DFT results

Formula; System; Method; Remark; Depth of the impinging particle after 74.1 fs of simulation time [Å]; Depth of the impinging particle after 159.6 fs of simulation time [Å]; Depth of the impinging particle after 321.6 fs of simulation time [Å]; Depth of the impinging particle after 474.6 fs of simulation time [Å]; Depth of the impinging particle after 582.6 fs of simulation time [Å]
p(2×2)-reconstructed Si(100) (initially bare, buckled dimers) after an uptake of 10.2 Cl atoms nm⁻²; one impact of a neutral 25 eV Xe atom, θi = 0°, b = 1.55 Å from Cl at −0.7 Å and 1.81 Å from Cl at −1.9 Å relative to the top, T_slab = 0 K, depth positive below the host's top atom and negative above; r²SCAN molecular dynamics; one trajectory, not a mean; 0.77; 3.05; 2.45; -0.17; -2.44